HCOOH/Mo(321) / detailed balance with unit sticking on optB88-vdW//rev-vdW-DF2 (remark: the same calculation in rev-vdW-DF2 missed its lab check on binding energies) / log10 of the desorption rate constant in s⁻¹ at 200 °C: -1.1 / log10 of the desorption rate constant in s⁻¹ at 300 °C: 2.1 / log10 of the desorption rate constant in s⁻¹ at 400 °C: 4.2
RuOF2/Ru(0001) / detailed balance with unit sticking on RPBE//rev-vdW-DF2 (remark: the same calculation in rev-vdW-DF2 missed its lab check on binding energies; some starts fell apart, so it may be short-lived) / log10 of the desorption rate constant in s⁻¹ at 200 °C: -12.5 / log10 of the desorption rate constant in s⁻¹ at 300 °C: -7.2 / log10 of the desorption rate constant in s⁻¹ at 400 °C: -3.6